Simulation summary

splitting of an adsorbed CF species into atomic C and atomic F, both adsorbed on Co(0001); optB88-vdW//rev-vdW-DF2 (remark: the same calculation in rev-vdW-DF2 missed its lab check); activation barrier relative to the adsorbed reactant 1.19 eV
surface reaction CH₃C(CH₂)CH₃* → CH₃C(CH)CH₃* + H* on the Al-terminated γ-TiAl(110) surface; r2SCAN+rVV10//rev-vdW-DF2 (remark: the same calculation in rev-vdW-DF2 missed its lab check; the slab's lower magnetic state isn't used); activation barrier relative to the adsorbed reactant 0.81 eV; transition-state energy referenced to the vapor-phase reactant 0.25 eV
decomposition of surface-bound Zn(N(CH₃)₂) to an adsorbed zinc atom and adsorbed N(CH₃)₂ on the molybdenum (110) surface; rev-vdW-DF2 (remark: this method missed its lab check; the saddle has no imaginary mode on a rigid slab; the barrier may be too low, as DFT didn't follow the whole path); activation barrier relative to the adsorbed reactant 0.04 eV
surface reaction SiH₂N(C(CH₃)(NCH(CH₃)₂))(CH(CH₃)₂)(ads) → iPr-amd(ads) + SiH₂(ads) on the Co/Si termination of CoSi₂(110), iPr-amd: N,N'-diisopropylacetamidinate; rev-vdW-DF2 (remark: this method missed its lab check; the barrier may be too low, as DFT didn't follow the whole path); activation barrier relative to the adsorbed reactant 0.52 eV
COOH* → CO* + OH* on Si-terminated C54-TiSi₂(111); rev-vdW-DF2 (remark: this method missed its lab check); activation barrier relative to the adsorbed reactant 0.66 eV
reaction C2* → 2 C* on Al-terminated θ-CuAl2(001); r2SCAN+rVV10//rev-vdW-DF2 (remark: the same calculation in rev-vdW-DF2 missed its lab check; the saddle has no imaginary mode on a rigid slab); activation barrier relative to the adsorbed reactant 2.04 eV
the reaction Ru(Me-amd)(CO)2* → Ru(CO)2* + Me-amd* on Ru(10-15), Me-amd: N,N'-dimethylacetamidinate; RPBE//rev-vdW-DF2 (remark: the top lies below the separated reactants or products); activation barrier relative to the adsorbed reactant -0.15 eV
the reaction CH3CH(CH3)NC(CH3)N* → CH3C(CH3)NC(CH3)N* + H* on Co/Si-terminated CoSi(100); optB88-vdW//rev-vdW-DF2 (remark: the same calculation in rev-vdW-DF2 missed its lab check); activation barrier relative to the adsorbed reactant 0.79 eV
decomposition of chemisorbed or physisorbed SiClI₂ to surface-bound SiClI and I on Ni/Si-terminated NiSi(111); optB88-vdW//rev-vdW-DF2 (remark: the same calculation in rev-vdW-DF2 missed its lab check); activation barrier relative to the adsorbed reactant 0.05 eV
reaction RuH* → Ru* + H* on Ru/Si-terminated CsCl-type RuSi(110); optB88-vdW//rev-vdW-DF2 (remark: the same calculation in rev-vdW-DF2 missed its lab check); activation barrier relative to the adsorbed reactant 0.47 eV
C₂H₂* → CHC* + H* on Rh(111); RPBE//rev-vdW-DF2; activation barrier relative to the adsorbed reactant 1.09 eV; transition-state energy referenced to the vapor-phase reactant -1.00 eV
surface reaction CH₂CCHC(ads) → CH₂CCC(ads) + H(ads) on ScSi(010) with mixed Sc/Si termination (c < a < b); r2SCAN+rVV10//rev-vdW-DF2 (remark: the same calculation in rev-vdW-DF2 missed its lab check); activation barrier relative to the adsorbed reactant 1.17 eV
reaction HCl* → Cl* + H* on Mo/Si-terminated tetragonal MoSi2(110); RPBE//rev-vdW-DF2 (remark: the saddle is mainly another motion than the bond's breaking); activation barrier relative to the adsorbed reactant 0.02 eV; transition-state energy referenced to the vapor-phase reactant -0.03 eV
surface reaction cyclo[C(CH)CCCHCH](ads) → CHCCHCHCC(ads) on PtSi(011) with Si termination (b < a < c setting); rev-vdW-DF2 (remark: this method missed its lab check); activation barrier relative to the adsorbed reactant 2.67 eV
F atom transfer from adsorbed AlClF₂ to the Al-terminated Al₃Ta(110) surface, leaving AlClF*; rev-vdW-DF2 (remark: this method missed its lab check; the top lies below the separated reactants or products); activation barrier relative to the adsorbed reactant 0.75 eV; transition-state energy referenced to the vapor-phase reactant -1.69 eV
reaction Mo(N(CH3)2)2(NH3)* → Mo(N(CH3)2)(NH3)* + N(CH3)2* on Mo/N-terminated β-Mo2N(001); optB88-vdW//rev-vdW-DF2 (remark: the same calculation in rev-vdW-DF2 missed its lab check); activation barrier relative to the adsorbed reactant 1.13 eV